1. WC in P6̄m2, no. 187, In dissolved, rich limits set by the pure elements or spontaneous vacancies, ignoring other compounds: optB86b-vdW on r2SCAN geometries (remark: the same calculation in r2SCAN missed its lab check) equilibrium E_a for W-vacancy-assisted diffusion from the ground-state site, W-rich 9.80 eV, equilibrium activation energy Q for diffusion via W vacancies in the C-rich limit, measured from its lowest-energy site 9.31 eV